Computed values

| Crystal | Space group | Case | Theory | Remark | Result |
|---|---|---|---|---|---|
| clean Ge(100)-p(2×2) with buckled dimers | - | surface Ge atom (bonded to 3 Ge, and to Pt of the adsorbate; 0.2 Å below the adsorbate-free surface's top heavy atom; one of 2 alike) beside intact adsorbed Pt(MeCp)Me3, coverage 0.78 per nm² | r2SCAN on r2SCAN+rVV10 geometries | partly dissociated, with a bond stretched by over 18%; at best metastable, as a reacted form is lower | atoms-in-molecules (AIM) charge on Ge in the ground state 0.07 e; QTAIM charge of Ge in the presence of the core hole, including the hole's charge -0.24 e; full span of initial-state Ge 3d5/2 XPS shifts within the set of like atoms (highest − lowest) 0.19 eV |
| IrAl | Pm-3m | vacancy-assisted Ge migration, on Ir's site, paired with a vacancy of Ir | DFT-r2SCAN | - | Bader charge on Ge in the most stable configuration -0.72 e; μ(Ge) in the lowest-energy state 0 μ_B; defect-induced volume change upon relaxation, lowest-energy state -0.7 Å^3; nearest germanium-aluminum separation in the lowest-energy state 2.58 Å; nearest germanium-iridium separation in the lowest-energy state 2.80 Å |